{"formula": "Ca4Sn3GeN8", "sg": "R-3m, No. 166", "case": "neutral nitrogen vacancy (next to 3 Ca and 3 Sn), relative to the pure elements, supercell of 32 atoms", "xc": "r2SCAN", "formation energy [eV]": 2.91}
{"formula": "InAl2B2As5", "sg": "R3m, No. 160", "case": "(11-20) face, 3.8 Å thick film", "xc": "HSE06", "remark": "doubtful: it includes the strain energy of another functional's geometry", "surface energy [J/m²]": 0.35}